First-principles data

r2SCAN+rVV10 run on C18H36F6N4NiO6S4 [P-1] finished: theoretical band gap = 2.29 eV